First-principles data

## Mn2Pd4GaSb (R-3m, No. 166)
r²SCAN results
ρ × λ (worst axis): 20.0 ×10⁻¹⁶ Ω m²
degree of transport spin polarisation: 24 %